Simulation summary

- indium zinc oxide (amorphous, 2 In per 1 Zn), In atom (bonded to 6 O; 3.29 Å from the defect) at interstitial H (charge -1; as H on metal; nearest metals Zn at 1.7 Å, In at 2.0 Å, Zn at 2.5 Å, In at 3.1 Å and In at 3.3 Å): r²SCAN (remark: not checked against measurements; a learned potential made the glass; usually not the lowest form at this charge; includes a lasting rearrangement of the glass; without the cell's charged background, about 0.2 eV higher per unit of positive charge; with the core hole its sign may differ) initial-state indium 1s core-electron binding energy minus its mean value in the film without defects 0.12 eV, defect-induced initial-state shift in the In 1s binding energy of the same atom -0.09 eV
- amorphous InGaZnO_x (In/Ga/Zn molar ratio 3/2/1), In atom (bonded to 7 O; to 6 O without the defect; 2.65 Å from the defect) at interstitial H (charge +1; as a hydroxyl; nearest metals In at 2.6 Å, In at 2.7 Å, In at 2.7 Å, Ga at 2.8 Å and In at 3.0 Å): r²SCAN (remark: not checked against measurements; a learned potential made the glass; without the cell's charged background, about 0.2 eV higher per unit of positive charge; with the core hole its sign may differ) initial-state indium 1s core-electron binding energy minus its mean value in the film without defects 0.02 eV, defect-induced initial-state shift in the In 1s binding energy of the same atom 0.31 eV
- indium gallium oxide (amorphous, 2 In per 1 Ga), In atom (bonded to 7 O; 3.61 Å from the defect) at interstitial H (charge -1; as H on metal; nearest metals Ga at 1.7 Å, In at 2.2 Å, In at 2.8 Å, Ga at 2.9 Å and Ga at 3.1 Å): r²SCAN (remark: not checked against measurements; a learned potential made the glass; the structure isn't a minimum in HSE06; usually not the lowest form at this charge; without the cell's charged background, about 0.2 eV higher per unit of positive charge; with the core hole its sign may differ) initial-state indium 1s core-electron binding energy minus its mean value in the film without defects 0.31 eV, defect-induced initial-state shift in the In 1s binding energy of the same atom 0.03 eV